First-principles data

HISS+SOC gives BiSbV2O8 (space group P2) a calculated band gap of 3.87 eV. SevenNet-0+D3(BJ) (machine-learned potential) gives RbPdO6Br (space group P312) an energy of formation of -0.32 eV per atom.